marcasite-type NiSb₂, under biaxial strain of -1.6% in the (010) plane
functional: PET-MAD-S 1.6 (machine-learned potential)
strain energy: 5.583 meV atom⁻¹
average in-plane stress (tensile positive): -2.665 GPa

BaAu₂PbO₄ in C2/m, under biaxial strain of +0.75% in the (001) plane
functional: MACE-MPA-0 (machine-learned potential)
strain energy: 0.342 meV atom⁻¹
average in-plane stress (tensile positive): 0.316 GPa

MgCd₃Te₄ in Cm, under biaxial strain of +2.4% in the (010) plane
functional: DFT-PBEsol
strain energy: 7.103 meV atom⁻¹
average in-plane stress (tensile positive): 1.482 GPa

Mg₂AgCd in Fm3̄m, under uniaxial strain of +1% in the [111] direction
functional: PET-MAD-S 1.6 (machine-learned potential)
strain energy: 0.695 meV atom⁻¹
applied uniaxial stress (σ > 0 for tension): 1.159 GPa

Li3N in P6/mmm, +1% biaxial strain in the (0001) plane
functional: MACE-MPA-0 (machine-learned potential)
strain energy: 1.116 meV atom⁻¹
average in-plane stress (tensile positive): 1.581 GPa

delta2-MoN, under uniaxial strain of +2% in the [11̄00] direction
functional: PET-OMAD-S (machine-learned potential)
strain energy: 4.369 meV atom⁻¹
applied uniaxial stress (σ > 0 for tension): 7.125 GPa

Ta₆Mo in C2/m, under uniaxial strain of +2% in the [010] direction
functional: EAM (force field)
strain energy: 3.225 meV atom⁻¹
applied uniaxial stress (σ > 0 for tension): 2.966 GPa

HfZr₂TaMo₂ in Imm2, +3% equibiaxial strain in (001), other strain components zero
functional: SevenNet-l3i5 (machine-learned potential)
strain energy: 35.17 meV atom⁻¹
average in-plane stress (tensile positive): 8.789 GPa

HfRhGe in P6̄2m, -3% equibiaxial strain in (0001), other strain components zero
functional: PET-OMat-S (machine-learned potential)
strain energy: 37.06 meV atom⁻¹
average in-plane stress (tensile positive): -12.87 GPa

Mn₃GaN in Pm3̄m, under biaxial strain of +0.8% in the (001) plane
functional: PET-OMat-S (machine-learned potential)
strain energy: 1.106 meV atom⁻¹
average in-plane stress (tensile positive): 1.913 GPa

Ta4MoWCo2 in P4/mmm, +2.25% biaxial strain in the (110) plane, other dimensions held
functional: CHGNet 0.3.0 (machine-learned potential)
strain energy: 19.18 meV atom⁻¹
average in-plane stress (tensile positive): 8.150 GPa

La₄AgAuCu₂Se₈ in P2, under uniaxial strain of -3% in the [010] direction
functional: DFT-PBEsol
strain energy: 2.910 meV atom⁻¹
applied uniaxial stress (σ > 0 for tension): -1.372 GPa

LuOI in P4/nmm, +2% equibiaxial strain in (001), other strain components zero
functional: PBE+D3(BJ)
strain energy: 8.653 meV atom⁻¹
average in-plane stress (tensile positive): 3.103 GPa

Ag₅CuSn₂ in Pmm2, under biaxial strain of -1% in the (010) plane
functional: vdW-DF-cx
remark: doubtful
strain energy: 1.723 meV atom⁻¹

AgLi₃H₈N₄ in I4̄, under biaxial strain of +1.5% in the (001) plane
functional: DFT-PBEsol
strain energy: 0.323 meV atom⁻¹
average in-plane stress (tensile positive): 0.741 GPa

ScGaBi₂O₆ in R3, under uniaxial strain of -0.8% in the [112̄0] direction
functional: DFT-PBE
strain energy: 0.346 meV atom⁻¹
applied uniaxial stress (σ > 0 for tension): -0.943 GPa

alpha-quartz SiO₂, under uniaxial strain of -1.2% in the [0001] direction
functional: PBE+D3
strain energy: 0.604 meV atom⁻¹
applied uniaxial stress (σ > 0 for tension): -1.285 GPa

Mg₂Zn₅O₇ in Cm, under biaxial strain of +1.2% in the (001) plane
functional: SevenNet-0 (machine-learned potential)
strain energy: 2.369 meV atom⁻¹
average in-plane stress (tensile positive): 2.542 GPa

Mg₂Zn₃O₅ in R3m, under uniaxial strain of -3% in the [0001] direction
functional: SevenNet-0 (machine-learned potential)
strain energy: 5.761 meV atom⁻¹
applied uniaxial stress (σ > 0 for tension): -4.870 GPa

Pb₃SnSeTe₃ in P4/mmm, under uniaxial strain of -1% in the [110] direction
functional: DFT (LDA)
strain energy: 1.402 meV atom⁻¹
applied uniaxial stress (σ > 0 for tension): -1.507 GPa

SnGe₂SiO₈ in P1̄, under biaxial strain of +1% in the (001) plane
functional: CHGNet 0.3.0 (machine-learned potential)
strain energy: 1.877 meV atom⁻¹
average in-plane stress (tensile positive): 2.967 GPa

GeSiO₄ in P2₁/c, under uniaxial strain of +1% in the [100] direction
functional: DFT-PBE
strain energy: 0.841 meV atom⁻¹
applied uniaxial stress (σ > 0 for tension): 3.070 GPa

InGa₃Al₂N₆ in Cm, under biaxial strain of +3% in the (001) plane
functional: PET-OMat-S (machine-learned potential)
strain energy: 20.19 meV atom⁻¹
average in-plane stress (tensile positive): 8.646 GPa

CaB₆ in Pm3̄m, under biaxial strain of +1.6% in the (110) plane
functional: DFT-HSE06
remark: doubtful: it includes the strain energy of another functional's geometry
strain energy: 5.468 meV atom⁻¹